{"compound": "orthorhombic Hf0.5Zr0.5O2 slab between the (111) surfaces of two TiN electrodes, with a further 5.6 O atoms per square nanometre", "system": "O atom (bonded to 2 Zr at 2.08 to 2.28 Å and 2 Hf at 2.16 to 2.21 Å; 2.4 Å from the defect's centre; 4.1 Å into the orthorhombic Hf0.5Zr0.5O2 from the electrode's outer plane that the polarization points away from) at an O vacancy (3.8 Å into the orthorhombic Hf0.5Zr0.5O2 from the electrode's outer plane that the polarization points away from) in a stack", "method": "PBEsol ΔSCF on r2SCAN geometries", "remark": "atoms' shifts narrowly missed their lab check; one small model of the interface; the oxide has a head-to-head domain wall; the shift's zero is unsure by a few tenths of an eV", "core-level O 1s binding-energy shift (relative to the mean line 3 to 5.5 Å from the metal in the orthorhombic Hf0.5Zr0.5O2 without the defect) [eV]": 0.04, "initial-state part of the O 1s shift (relative to the mean line 3 to 5.5 Å from the metal in the orthorhombic Hf0.5Zr0.5O2 without the defect) [eV]": 0.10, "final-state (screening) part of the O 1s shift (relative to the mean line 3 to 5.5 Å from the metal in the orthorhombic Hf0.5Zr0.5O2 without the defect) [eV]": -0.06}
{"compound": "NH2/NH-terminated β-Si3N4(0001) with 6.0 NH2 nm⁻² and 6.0 NH nm⁻²", "system": "C atom (in C10H24N3W; bonded to 3 H and C; one of 6 alike) of the adsorbed product of the step N-H* + W(NtBu)2(NMe2)2 → N-W(NtBu)2(NMe2)* + HNMe2, coverage 0.67 per nm²", "method": "r2SCAN ΔSCF on r2SCAN+rVV10 geometries", "remark": "its lab check passed, but had no case like this; the product may have lower forms", "EB(C 1s) (adsorbate-free surface E_vac = 0, calibrated to one experimental line) [eV]": 289.03}
{"compound": "diamond cubic Si", "space_group": "Fd-3m", "system": "As on Si's site next to Zn on Si's site, charge 0, spin 1/2, about Cs symmetry, nucleus: Si with 4 Si at 2.36 to 2.37 Å, 2.36 Å from the atom with the most spin, mean of 2 alike", "method": "DFT-HSE06", "atomic spin population (Voronoi partitioning) [electrons]": 0.040, "s-projected spin magnetization within the atom's PAW sphere [electrons]": 0.001, "l = 1 component of the spin population in the atom's PAW sphere [electrons]": 0.015, "Nd↑ − Nd↓ in the atom's PAW sphere [electrons]": 0.003}
{"compound": "NHNH on Ru(10-11)", "method": "rev-vdW-DF2", "remark": "this method missed its lab check on binding energies", "harmonic free energy of adsorption at 10 Pa and 200 °C [eV]": -2.06, "harmonic free energy of adsorption at 10 Pa and 300 °C [eV]": -1.79, "harmonic free energy of adsorption at 10 Pa and 400 °C [eV]": -1.52}
{"compound": "N occupying the oxygen site in underdense a-InGaZnO4 (ρ = 5.24 g cm⁻³)", "system": "at an O site originally bonded to Ga at 1.91 Å, Zn at 1.95 Å, In at 2.17 Å, Fermi level at the conduction band minimum, against ½N2 and ½O2", "method": "DFT-HSE06", "remark": "a learned potential made the glass; not checked against measurements, and a related check on crystals missed; a single hole may be bound too weakly; one site in one model", "formation energy at charge 0 [eV]": 4.44}
{"compound": "vacuum-separated ZrO2 (001) slab containing 6 cation planes and constructed from the non-centrosymmetric orthorhombic structure (space group Pca2_1)", "system": "polar axis c, 1×2 cell, with 2 × (OH⁻ added on the positive face and H⁺ added on the negative face), doped with 1 Ti for Zr per 53 Å² cell, dopants in the middle layers", "method": "PBEsol on r2SCAN+rVV10 geometries", "remark": "not checked against measurements; sensitive to the arrangement of H; its sign can depend on which middle layer the dopants took", "Δ[E_vac(+P face) − E_vac(−P face)] on doping [eV]": 0.04}
{"compound": "amorphous In-Ga-Zn oxide (In:Ga:Zn = 2:1:1)", "system": "In atom (bonded to 6 O at 2.09 to 2.58 Å), defect-free, quenched sample 7", "method": "HSE06 on r2SCAN geometries", "remark": "such values missed their lab check, which had only other elements; a learned potential made the glass", "C_Q (e²qQ/h) of ¹¹⁵In [MHz]": 149}
{"compound": "reaction Mo((CH3)3CN)2Cl2* → Mo((CH3)3CN)2Cl* + Cl* on Mo(110)", "method": "r2SCAN+rVV10//rev-vdW-DF2", "remark": "this method puts whole depositions too far uphill", "reaction energy for separately adsorbed reactants and products [eV]": -0.18}
{"compound": "N atom transfer from adsorbed HCN to the Si-terminated NbSi2(10-12) surface, leaving CH*", "method": "r2SCAN+rVV10//rev-vdW-DF2", "remark": "not checked against measurements; the surface itself rearranges", "reaction energy for separately adsorbed reactants and products [eV]": -0.76}
{"compound": "gas-phase ion-pair formation e⁻ + AlMe(CF3) → AlMe⁺ + CF3⁻ + e⁻", "method": "CCSD(T)//ωB97X-D3(BJ)", "remark": "not checked against measurements", "thermochemical threshold at 0 K [eV]": 7.91}
{"compound": "RuO4 adsorbate on Si–CH3-functionalized α-cristobalite SiO2(101) (Si–CH3: 4.9 nm⁻²)", "system": "coverage 0.61 per nm², intact", "method": "HSE06-D3//r2SCAN+rVV10", "remark": "not checked against measurements; at best metastable, as a reacted form is lower in r2SCAN+rVV10", "electronic adsorption energy ΔE_ads, exothermic negative [eV]": -0.39}
{"compound": "adlayer of atomic Mo on Mo/N-terminated β-Mo2N(001)", "system": "1.08 nm² cell", "method": "r2SCAN+rVV10//rev-vdW-DF2", "remark": "not checked against measurements; at best metastable in rev-vdW-DF2; lies above a mixture of thinner and denser layers in rev-vdW-DF2", "E_f per adsorbate at 11.1 nm⁻² (average, referenced to bulk Mo) [eV]": 0.91}